At the HSE level, ZnLuKSe$_3$ (space group Cmcm, #63) shows a volume of 27.4 Å³/atom.
At the r²SCAN+U level, Cr$_7$ZnSr$_{16}$Sb$_8$O$_{48}$ (space group I4/m, #87) shows a volume of 12.3 Å³/atom.
According to r²SCAN, Rh$_2$Ni$_3$ (space group Immm, #71) has a volume of 12.1 Å³/atom.
At the r²SCAN+U level, CoCu$_7$Lu$_{24}$O$_{48}$ (space group P$\bar{1}$, #2) shows a volume of 12.2 Å³/atom.
At the r²SCAN level, Hf2Zn3Al (space group R-3m) shows a volume of 16.3 Å³/atom.
At the r²SCAN level, Ga$_2$In$_3$Co$_2$Hf$_4$ (space group P2/m, #10) shows a volume of 18.6 Å³/atom.
At the r²SCAN+rVV10 level, In24VSi11S36 (space group P1) shows a volume of 25.1 Å³/atom.
According to r²SCAN, Al$_3$Ga$_2$O$_8$ (space group C2/m, #12) has a volume of 9.7 Å³/atom.
At the r²SCAN+U level, O′3-type Co$_2$Na$_3$SbO$_6$ shows a volume of 11.1 Å³/atom.
At the r²SCAN level, Ga$_4$GeSi$_3$O$_{14}$ (space group P1, #1) (NSP calculation) shows a volume of 11.3 Å³/atom.
At the r²SCAN level, Ni$_2$TbSb$_2$ (space group P4/nmm, #129) shows a volume of 19.2 Å³/atom.
At the r²SCANh level, CrZn$_7$Y$_{16}$S$_{32}$ (space group P$\bar{4}$3m, #215) shows a volume of 23.7 Å³/atom.
At the GGA-PBEsol level, Pa$_{15}$GeN$_{16}$ (space group Im$\bar{3}$m, #229) shows a volume of 14.7 Å³/atom.
According to r²SCAN+rVV10, ZnIrSr$_2$ (space group Amm2, #38) has a volume of 27.3 Å³/atom.
At the r²SCAN+rVV10 level, Rh$_2$Eu$_5$ (space group C2/c, #15) shows a volume of 28.6 Å³/atom.
According to r²SCANh, Ca16Ge15SiO48 (space group P-1) has a volume of 10.2 Å³/atom.